Computed values

- ordered Al$_{0.5}$Ga$_{0.5}$Sb [P$\bar{4}$m2, tetragonal]: PET-OMAD-S (machine-learned potential) min. optical phonon freq. at Γ (imag. as negative) 59.84 1/cm
- cubic cesium tin bromide [Pm$\bar{3}$m, cubic], +2% [110] uniaxial strain, lateral dimensions fixed: PET-OMat-S (machine-learned potential) min. optical phonon freq. at Γ (imag. as negative) -41.93 1/cm
- Ge5Si [Imm2], -2% uniaxial strain along [100]: GFN1-xTB (tight binding) min. optical phonon freq. at Γ (imag. as negative) 64.36 1/cm
- Ta$_2$MoHg [Fm$\bar{3}$m, cubic]: PET-OMAD-S (machine-learned potential) min. optical phonon freq. at Γ (imag. as negative) 103.8 1/cm